DFT results

CCSD(T)//ωB97X-D3(BJ) predicts that the gas-phase dissociative electron attachment e⁻ + GeMe(OH)3 → Ge(OH)3⁻ + CH3 (remark: not checked against measurements) has a thermochemical threshold energy at 0 K of 1.04 eV.

ωB97M-V//ωB97X-D3(BJ) predicts that the gas-phase dissociative electron attachment e⁻ + YMeCl2 → YCl2 + CH3⁻ (remark: not checked against measurements) has a thermochemical threshold energy at 0 K of 2.92 eV.

ωB97M-V//ωB97X-D3(BJ) predicts that the gas-phase dissociative electron attachment e⁻ + RuO2F → RuOF⁻ + O (remark: not checked against measurements; unsure, as CCSD(T) disagrees; a ground state's spin is unsure) has a thermochemical threshold energy at 0 K of 2.36 eV.

B2GP-PLYP-D3(BJ)//ωB97X-D3(BJ) gives the gas-phase ion-pair formation e⁻ + CF3C≡CH → CF3CC⁺ (rearranged) + H⁻ + e⁻ (parent molecule: 3,3,3-trifluoropropyne) (remark: not checked against measurements) a thermochemical threshold energy at 0 K of 15.38 eV.

r2SCAN-D4//ωB97X-D3(BJ) gives the formation of the SbOF⁺/O⁻ ion pair in electron collisions with free SbO2F molecules (remark: not checked against measurements) a thermochemical threshold energy at 0 K of 11.02 eV.

CCSD(T)//ωB97X-D3(BJ) gives the process Ni(O)H(g) + e⁻ → NiH(g) + O⁺(g) + 2e⁻ (remark: not checked against measurements; a ground state's spin is unsure) a thermochemical threshold energy at 0 K of 16.49 eV.

PBE0-D3(BJ)//ωB97X-D3(BJ) gives the gas-phase dissociative ionization e⁻ + Ir(Me-amd)(cod) → Ir(Me-amd)⁺ + cod + 2 e⁻ (Me-amd: N,N'-dimethylacetamidinato, cod: 1,5-cyclooctadiene) (remark: not checked against measurements) a thermochemical threshold energy at 0 K of 11.04 eV.

B2GP-PLYP-D3(BJ)//ωB97X-D3(BJ) gives the gas-phase dissociative electron attachment e⁻ + W(SiMe3)F5 → W(SiMe3)F4 + F⁻ (remark: not checked against measurements) a thermochemical threshold energy at 0 K of 0.92 eV.

CCSD(T)//ωB97X-D3(BJ) predicts that dissociative electron attachment to gas-phase RuH2(CO) producing RuH2⁻ and CO (remark: not checked against measurements) has a thermochemical threshold energy at 0 K of 1.45 eV.

PBE0-D3(BJ)//ωB97X-D3(BJ) predicts that the reaction CF3COF(g) + e⁻ → CF2CFO⁺(g) + F(g) + 2e⁻ (parent molecule: trifluoroacetyl fluoride) has a thermochemical threshold energy at 0 K of 14.42 eV.

B2GP-PLYP-D3(BJ)//ωB97X-D3(BJ) predicts that dissociative attachment (e + CrH → Cr⁻ + H, gas phase) (remark: not checked against measurements) has a thermochemical threshold energy at 0 K of 1.66 eV.

CCSD(T)//ωB97X-D3(BJ) gives the process CuFCl(g) + e⁻ → CuCl(g) + F⁺(g) + 2e⁻ (remark: not checked against measurements) a thermochemical threshold energy at 0 K of 20.67 eV.